According to HSE06, Fe₂PdAlC in P4/mmm has a net spin moment of 1.01 Bohr magnetons per atom. At the WC level, MnIr₂Sn in Fm3̄m (in the MnIr₂Ga lattice) shows a net spin moment of 1.18 Bohr magnetons per atom. At the PBEsol level, Sc3VO6 in R3 shows a net spin moment of 0.20 Bohr magnetons per atom. According to HSE06, VCuTe2 in P21/m (spins 90° spiral) has a net spin moment of 0.00 Bohr magnetons per atom. According to PBEsol, FeNi₅ in Cmmm (uniaxially strained by +4.5% along [001]) has a net spin moment of 0.96 Bohr magnetons per atom. According to TASK, Ba₃SrRh₂O₉ in P3̄m1 (at 6 gigapascals) has a net spin moment of 0.27 Bohr magnetons per atom. According to r2SCAN, cubic LaCoO₃ in Pm3̄m (remark: doubtful) has a net spin moment of 0.32 Bohr magnetons per atom. As measured, LaCoO3 (phase not stated) has a saturation moment per atom of 0.14 μB (film, 10 K, epitaxially strained on LSAT(111)). According to PBEsol, hexagonal close-packed Ni (+3% uniaxial deformation along [0001], cell otherwise fixed) has a net spin moment of 0.63 Bohr magnetons per atom. Measurements on unstrained Ni (Fm-3m) find a saturation moment per atom of 0.6 μB (bulk). According to PBEsol, BaMn₂F₆ in P3̄1m (120-degree spiral spin configuration) has a net spin moment of 0.00 Bohr magnetons per atom. According to PBEsol, V₄CrCo₃ in P4/mmm ((001) plane strained biaxially by +2%) has a net spin moment of 0.57 Bohr magnetons per atom. According to r²SCAN+rVV10, NaFeSb₂O₆ in R3 (remark: not the ground state) has a net spin moment of 0.50 Bohr magnetons per atom. According to PBEsol, Ti₃RuCoCu in I4/mmm ((001) plane strained biaxially by -0.75%) has a net spin moment of 0.08 Bohr magnetons per atom. According to PBEsol, Sc2Co9Ga in P4/mmm has a net spin moment of 0.91 Bohr magnetons per atom. At the r²SCAN+rVV10 level, Mn₃GeTe₄ in I4̄2m (remark: not the ground state) shows a net spin moment of 1.87 Bohr magnetons per atom. At the r2SCAN level, MoCo₆Ti₅ in Cmmm shows a net spin moment of 0.62 Bohr magnetons per atom. At the PBEsol+U+SOC level, AmCl₂ in P2₁/c shows a net spin moment of 2.24 Bohr magnetons per atom.